{"formula": "bare C54-TiSi2(001)", "case": "surface Ti atom (bonded to H and 7 Si, and to C and Al of the adsorbate; 0.1 Å above the adsorbate-free surface's top heavy atom) beside intact adsorbed AlMe2(OiPr), coverage 0.64 per nm²", "xc": "r2SCAN+rVV10", "remark": "the thin slab distorts; the surface is metastable, as it has a lower form; a bond of the surface opens", "length of the Ti–H bond [Å]": 2.09, "shortest Ti–Si bond [Å]": 2.58, "longest Ti-Si bond distance [Å]": 2.77, "Ti(surface)-C(adsorbate) bond distance [Å]": 2.40, "Ti(surface)-Al(adsorbate) bond distance [Å]": 2.92}